DFT results

| Compound | Symmetry | Functional | V/N [A^3/atom] |
|---|---|---|---|
| Fe₄Pt₄Pd₂MnNi₅ | P2/m | DFT-PBEsol | 13 |
| ScCuIn | P6₃/mmc | DFT (r2SCAN) | 19 |
| ReCoSi | P6̄2m | DFT (r2SCAN) | 12 |
| MgLaAgIn | F4̄3m | DFT-PBEsol | 24 |
| Hf₂TiMoN₂ | Amm2 | PET-OMAD-S (machine-learned potential) | 13 |
| Hf₂Zr₂Ta₃NbSn₄ | C2 | PET-OMat-S (machine-learned potential) | 21 |
| Ag₂HgGeTe₄ | I4̄ | DFT (r2SCAN) | 32 |
| Ba4Sr4Cu3AgSb4 | P-43m | DFT-PBEsol | 31 |